Simulation summary

Crystal	Space group	Case	experiment	Functional	Remark	Result
wurtzite-phase Al0.67Sc0.33N(0001) layer between two aluminum (111) contacts held at the same potential	-	8 cation planes thick, ordered alloy with zigzag chains of the rarer cation, fcc Al strained to fit the film, abrupt single-domain model, with 2/3 N added for each outermost cation at its top interface, polarized toward the top interface	-	PBEsol on r2SCAN+rVV10 geometries	the same calculation in HSE06 missed its lab check; an electrode reconstructed	electron Schottky barrier height with polarization pointing away from the interface 0.71 eV; electron barrier height for polarization directed toward the interface 0.72 eV; hole barrier height for polarization directed away from the interface 2.16 eV; hole Schottky barrier height with polarization pointing toward the interface 2.15 eV
slab model of the orthorhombic Pca21 Hf0.5Zr0.5O2 (001) surface (free-standing, 6 cation layers)	-	polar axis c, Hf and Zr in alternate planes, 1×2 cell, with 2 × (OH⁻ added on the positive face and H⁺ added on the negative face), doped with 1 Ge for Hf per 53 Å² cell, dopants in the outermost cation layer at the polarization's positive face	-	one-shot HSE06 on r2SCAN+rVV10 orbitals and geometries	not checked against measurements	solution energy (rutile GeO2 consumed, monoclinic HfO2 formed) -0.361 eV per Ge
PdSe (palladium(II) selenide)	P42/m	r2SCAN structure	-	LAK	its Fermi surface is small, so slight doping could change this greatly; it has a gap, or nearly one, in some functional, so may be no metal	(ρ₀λ)_a, constant mean free path 1200 ×10⁻¹⁶ Ω m²; (ρ₀λ)_c, constant mean free path 994 ×10⁻¹⁶ Ω m²; ρλ product (constant mean free path, from the direction-averaged conductivity) 1120 ×10⁻¹⁶ Ω m²
Bi_4 on clean AlN(10-10)	-	unreacted with the surface	-	DFT-PBEsol	the same calculation in r2SCAN+rVV10 missed its lab check	energy of the heaped or upright form less the flat-lying form 0.76 eV
vacuum-separated HfO2 (101) slab containing 5 cation planes and constructed from the nonpolar orthorhombic structure (space group Pbcn)	-	indexed on a 4.9 × 5.7 × 5.2 Å cell, bare	-	one-shot HSE06 on r2SCAN+rVV10 orbitals and geometries	not checked against measurements; the k-mesh can miss a band edge	electron affinity (EA) based on the bulk conduction band edge, averaged over the top and bottom surfaces 0.89 eV
RuH2(PF3)3* → RuH(PF3)3* + H* on Ru/Si-terminated RuSi(110) with the CsCl structure	-	-	-	harmonic transition-state theory on rev-vdW-DF2	this method missed its lab check on barriers	200 °C forward rate constant, log10(k/s⁻¹) 9.7; 300 °C forward rate constant, log10(k/s⁻¹) 10.3; 400 °C forward rate constant, log10(k/s⁻¹) 10.8; log10(k_rev/s⁻¹) at 300 °C, per site at unit coverages 7.5
dissociative ionization of gaseous RhF by electron impact to form Rh⁺ + F + 2 e⁻	-	-	-	B2GP-PLYP-D3(BJ)//ωB97X-D3(BJ)	not checked against measurements; an atom's spin-orbit lowering may be too small	reaction threshold energy from thermochemistry at 0 K 11.30 eV
otherwise clean Ge(001)-2×1	-	reaction H* + H* → H2(g) (recombinative desorption) at neighbouring atoms of two dimers in one row (Ge-H and Sn-H), 2.56 nm² cell	-	r2SCAN+rVV10	-	transition-state interatomic distance of the H–H bond made in the reaction 1.13 angstrom; TS bond length of the Ge–H bond that is cleaved 1.76 angstrom; TS bond length of the Sn–H bond that is cleaved 1.96 angstrom; lower bound on ν_imag at the transition state 1142 cm⁻¹
borophosphosilicate glass with three B and two P to 14 Si (modelled as Si28B6P4O75)	-	reaction B-O + HF → B-F + H-O of one molecule with one B-O bond, at one 1.35 Å bond picked as typical, with the attacked B bonded to 3 O, and the leaving O to 1 B and 1 Si at an angle of 142° to the bond, in the product	-	r2SCAN+rVV10	the glass is a bond-switching model	B–O distance for the scissile bond (attacked to departing atom) 2.31 angstrom; internuclear distance r between the attacked boron and the fluorine of the attacking molecule 1.34 angstrom; distance between the F of the molecule and the transferred H 3.33 angstrom; r(leaving O···transferred H) 0.97 angstrom
thermal ALD of Al3Sc on Al/Sc-terminated Al3Sc(111) from Sc(MeCp)3, then Al(CH3CH(CH2)CH3)3	-	doses: 10 Pa for 2 s then 100 Pa for 10 s, with 5 s purges	-	a mean-field microkinetic model on r2SCAN+rVV10//rev-vdW-DF2 (worse than guessing on published processes)	this model missed its lab check; growth from the precursor alone may be false; the precursor already loosens a ligand as it lands; the model has no sink for the precursor's carbon, so any that stays limits growth; no growth of Al3Sc, with solid C favoured; that may be false, as this functional puts deposition too far uphill; the co-reactant alone keeps depositing its own metal	net Al GPC at 300 °C 0.11 atoms/nm²; net Sc GPC at 300 °C 0.00 atoms/nm²
reaction Co(Me-amd)* → Co(CH3NC(CH3)NCH2)* + H* on Co/Si-terminated CoSi(100)	-	Me-amd: N,N'-dimethylacetamidinate	-	harmonic transition-state theory on optB88-vdW//rev-vdW-DF2	the same calculation in rev-vdW-DF2 missed its lab check on barriers; the barrier may be too low, as DFT didn't follow the whole path	200 °C forward rate constant, log10(k/s⁻¹) 8.8; 300 °C forward rate constant, log10(k/s⁻¹) 9.7; 400 °C forward rate constant, log10(k/s⁻¹) 10.3
wurtzite GaN	P63mc	Zn migration by the interstitial mechanism, path: the lowest for long-range travel within one plane, charge +2	-	DFT-r2SCAN	a rival form or path lies close; not checked against measurements	lowest eigenvalue of the saddle-point elastic dipole tensor relative to the orientation-averaged ground state (positive for lattice expansion) -0.1 eV; second-largest eigenvalue of the migration dipole tensor P_sad − ⟨Pgs⟩, ground state averaged over its orientations, positive sign for dilation 4.6 eV; maximum eigenvalue of the elastic dipole difference P_saddle − ⟨Pgs⟩, with ⟨ ⟩ the average over orientations (positive = expansive) 10.5 eV
gaseous triisopropylgallium (Ga(iPr)3)	-	Ga atom (bonded to 3 C), isolated molecule	-	HSE06 ΔSCF on r2SCAN+rVV10 geometries	its lab check passed, but lacked some of these elements; its calibration, in a metal, may not carry over	Ga 2p3/2 core ionization energy (vacuum-level reference, calibrated using one measured peak) 1122.53 eV
gas-phase reaction BCl2(OiPr) → BHCl2 + Me2CO	-	-	-	transition-state theory on PBE0-D3(BJ)	not checked against measurements	log10 k_uni (s⁻¹) in the high-pressure limit at 200 °C -9.3; log10 k_uni (s⁻¹) in the high-pressure limit at 300 °C -5.3; log10 k_uni (s⁻¹) in the high-pressure limit at 400 °C -2.5
reaction MoCp(CO)2(NO)* → Mo(cyclo[CCHCHCHCH])(CO)2(NO)* + H* on Mo(110) precovered with 1.7 (Cp) per nm²	-	1.75 nm² cell	-	harmonic transition-state theory on RPBE//rev-vdW-DF2	an adsorbed state may be short-lived; it may split as it lands; the barrier may be too high, as the path starts above the reactants' lowest state; may be too fast, as any rise to the separated fragments isn't counted	200 °C forward rate constant, log10(k/s⁻¹) -14.5; 300 °C forward rate constant, log10(k/s⁻¹) -9.8; 400 °C forward rate constant, log10(k/s⁻¹) -6.5
fourth transition state in the aqueous cleavage of the Si-O bond of Si(OH)3-OGe(OH)3 (a cluster model of SiGe's oxide) by water	-	3 further explicit waters, in pure water, associative path; at this point: Si-O breaks	-	ωB97M-V/SMD//B3LYP-D4	-	Si-O WBO (bond to leaving group) 0.18; charge of the central Si in Knizia's intrinsic atomic orbital scheme 1.92 e; intrinsic atomic orbital (IAO) charge of the departing oxygen -0.83 e
clean C54 TiSi2(001) surface	-	surface Si atom (bonded to 2 Si and 4 Ti, and to C of the adsorbate; level with the adsorbate-free surface's top heavy atom) beside intact adsorbed pyridine, coverage 0.64 per nm²	-	r2SCAN on r2SCAN+rVV10 geometries	the thin slab distorts; the surface is metastable, as it has a lower form	net Bader charge of the silicon atom in the ground state 0.13 e; atoms-in-molecules (AIM) charge on Si with the core vacancy present and its charge counted -0.59 e
rutile (001) TiO2/SiO2 SL	-	7 and 1 cation planes in turn, stress-free, space group C2/m	-	r2SCAN+rVV10	not checked against measurements	proportion of the valence band edge derived from oxygen states 0.97; Ti weight at the conduction band minimum (CBM) 0.92; O weight at the conduction band minimum (CBM) 0.07
neutral H atom interacting with a neutral Rb atom in vacuum	-	lowest electronic state found, classical scattering by the repulsive part of the potential, by centre-of-mass energy	-	scalar-relativistic r2SCAN	not checked against measurements	momentum-transfer cross section at 100 eV 1.08 Å²; momentum-transfer cross section at 300 eV 0.458 Å²; momentum-transfer cross section at 1000 eV 0.151 Å²; momentum-transfer cross section at 3000 eV 0.0479 Å²
non-crystalline Ga2O3	-	O atom (neighbours Ga at 1.86 Å (which has 4 O), Ga at 1.90 Å (4 O), Ga at 1.94 Å (5 O)), defect-free, quenched sample 4, 1 eV broadening, energy scale calibrated to ZnO's measured peak	-	r2SCAN with a full core hole	such values missed their lab check; a learned potential made the glass	O K-edge absorption threshold (taken at a cross-section of 0.25 Mb) 533.30 eV; O K-edge XAS centroid (528–548 eV) 538.42 eV; E_peak (O K-edge XAS, peak 1 of 2) 534.8 eV; energy of the 2nd of 2 peaks in the O K-edge XANES 537.4 eV
SiClCH3* dissociation to SiCH3* + Cl* over Si-terminated TiSi(210) (lattice constants b < c < a)	-	-	-	rev-vdW-DF2	this method missed its lab check	transition-state energy relative to the adsorbed reactant 0.24 eV
gas-phase dissociative ionization e⁻ + SiMe3(acac) → SiMe3 + acac⁺ (rearranged) + 2 e⁻	-	acac: acetylacetonato	-	ωB97M-V//ωB97X-D3(BJ)	not checked against measurements	reaction threshold energy from thermochemistry at 0 K 12.57 eV
Pt(111) (clean surface)	-	reaction Ru(tmm)(CO)3 → Ru(tmm)(CO)2* + CO* (Ru(tmm)(CO)3 = tricarbonyl(trimethylenemethane)ruthenium) at a full inhibitor layer of acetylacetone (enol) (bound by Hacac → C5H7O2* + ½ H2; 2.4 per nm²), 1.67 nm² cell, gas at 10 Pa	-	transition-state theory on r2SCAN+rVV10	not checked against measurements; a higher saddle may lie on the way; from a constrained structure, not a true saddle; with estimated vibrations	lg(r_net / s⁻¹) per site, competing pathways excluded, T = 150 °C -25.1; lg(r_net / s⁻¹) per site, competing pathways excluded, T = 250 °C -20.7; lg(r_net / s⁻¹) per site, competing pathways excluded, T = 350 °C -17.6
anatase TiO2 with 1 Dy for Ti and 1 Ta for Ti in 8 formula units	-	lowest arrangement found, stress-free	-	DFT-PBEsol	the same calculation in r2SCAN+rVV10 missed its lab check; these methods wrongly put other TiO2 phases below rutile	total energy referenced to the rutile polymorph -69.7 meV per formula unit
Cu2O(100) with bridging OH at an areal density of 5.6/nm², standing in for copper's native oxide	-	tricarbonyl(trimethylenemethane)ruthenium adsorbed on a full inhibitor layer of ethanol (bound by EtOH + OH* → C2H5O* + H2O; 5.6 per nm²), less one molecule per cell,, 1.43 nm² cell	-	transition-state theory on rev-vdW-DF2//r2SCAN+rVV10	not checked against measurements; with estimated vibrations	log10 of the rate constant for non-dissociative desorption in s⁻¹ at 150 °C 12.3
Br⁺ fragment ion production via e⁻ + GeH2Br → GeH2 + Br⁺ + 2e⁻ in the gas phase	-	-	-	r2SCAN-D4//ωB97X-D3(BJ)	not checked against measurements	reaction threshold energy from thermochemistry at 0 K 14.55 eV
clean CoSi2(111) with the surface stacking sequence Si/Co/Si	-	O atom (bonded to H and C, and to Si of the surface) of intact adsorbed MeOH, coverage 0.91 per nm²	-	r2SCAN ΔSCF on r2SCAN+rVV10 geometries	its lab check passed, but had no case like this	binding energy of the O 1s photoemission line (zero at the Fermi level, calibrated using one measured line) 534.23 eV
NiSi2	Fm-3m	(210) surface, outer planes as cut: Si2/Ni/Si2/Ni at depths of 0.0/0.6/1.2/1.8 Å	NiSi2 (Fm-3m): work function = 5.03 eV	optB88-vdW//rev-vdW-DF2	not checked against measurements	E_vac − EF 4.9 eV
gas-phase reaction SiH3Et → SiH2Et + H	-	-	-	ωB97M-V//PBE0-D3(BJ)	-	bond dissociation enthalpy (BDE) at 298 K 390.5 kJ/mol; Gibbs free energy change of the reaction at 298 K and 1 bar 355 kJ/mol; Gibbs free energy change of the reaction at 500 K and 1 bar 330 kJ/mol; Gibbs free energy change of the reaction at 700 K and 1 bar 305 kJ/mol
amorphous InGaZnO4 (cooled at 270 K/ps)	-	O atom (bonded to 3 In and 1 Zn; 3.87 Å from the defect) at interstitial H (charge -1; as a hydroxyl; nearest metals Ga at 2.4 Å, In at 2.5 Å, Zn at 2.6 Å, In at 2.7 Å and Zn at 2.7 Å)	-	DFT-r2SCAN	not checked against measurements; a learned potential made the glass; it may ionize in a larger cell; metals trap two of the electrons, and in HSE06 such forms are almost never as stable as charge +1; includes a lasting rearrangement of the glass; without the cell's charged background, about 0.2 eV higher per unit of positive charge; with the core hole its sign may differ	initial-state O 1s core-level shift (CLS) from the mean O binding energy in the defect-free film -0.29 eV; O 1s binding energy shift in the initial-state approximation, relative to the same atom without the defect 0.02 eV
aqueous cleavage of the Si-O bond of Si(OPO(OH)2)(OSiH3)2-OSiH3 (a cluster model of SiO2) by HF2⁻	-	3 further explicit waters, etchant at 1 mol/L, associative path	-	ωB97M-V/SMD//B3LYP-D4	this method missed its lab check	activation free energy at 25 °C (largest rise from the reactants or any earlier minimum) 27.1 kJ/mol; common logarithm of the transition-state theory (TST) rate per bond per second in 1 molar etchant at 25 °C 8.0
GaAs (gallium(III) arsenide)	-	copper at the gallium position (Cu_Ga), in its lowest form at each charge	-	DFT-r2SCAN	-	algebraically smallest eigenvalue of Pij, the elastic dipole tensor, in the 0 charge state (positive if the crystal expands) -4.7 eV; intermediate principal elastic dipole component, charge 0 (sign convention: positive = expansive) -3.9 eV; largest principal value of the elastic dipole tensor in charge state 0 (positive for lattice expansion) 1.3 eV